Calculated properties

Crystal, Symmetry, Case, Functional, Remark, Result
Nb4N3, I4/mmm, "vacancy-mediated migration of Ni, on the Nb sublattice, in a pair with one Nb vacancy", r2SCAN, -, Bader charge on Ni at the saddle point 0.49 e; μ(Ni) at the transition state 0.9 Bohr magnetons; V_rel (saddle point) -5.8 Å3; nearest nickel-nitrogen distance at the transition state 2.00 Å
Ni interstitial in a-GeSe, -, "net charge +1, mean of the cells", r2SCAN, a learned potential made the glass; charge or spin leaves the guest in some cells, QTAIM charge of Ni at the start of migration 0.10 e; net spin moment at the start of migration 1 Bohr magnetons; closest-atom distance from Ni at the starting site for migration 2.30 Å; strain energy of the glass in the initial state of migration 1.32 eV
an extra Ni atom in amorphous silicon oxycarbide with 9% C and no H, -, "charge +2, mean over cells' lowest sites", r2SCAN, the glass is a bond-switching model, q_Bader(Ni) 1.37 e; net magnetic moment (spin) 2 Bohr magnetons